Calculated properties

Cu (Fm-3m, cubic), (110)-oriented surface, 3.8 Å film
functional: DFT-LDA
density of states within about 0.2 eV of the Fermi energy: 0.366 states/eV per atom